Calculated properties

1. La3AlTe6 (space group Cmc21): r2SCAN bulk modulus 38 GPa
2. Li₃Ba₃Sm₂ScO₉ (space group Pnma): r2SCAN+rVV10 bulk modulus 113 GPa
3. Tl₃LuIn₂Se₆ (space group C2/m): r2SCAN+rVV10 bulk modulus 48 GPa
4. Sr₄La₃Ge₁₃ (space group Cmcm): r2SCAN bulk modulus 55 GPa
5. Cd₂SiAs₂Br₂ (space group I4̄2d): r2SCAN+rVV10 bulk modulus 37 GPa
6. La₃Y₂Ga₃O₁₂ (space group Ia3̄d): r2SCAN bulk modulus 141 GPa
7. CrNbMo₂O₁₀ (space group P4/n): r2SCAN+U bulk modulus 54 GPa
8. CsBaMgF5 (space group P4/nmm): r2SCAN+rVV10 bulk modulus 56 GPa